[r2SCAN meta-GGA] KNd2CuS4 in Cmcm (remark: 4f moments left out): magnetization M = 0.00 μB per atom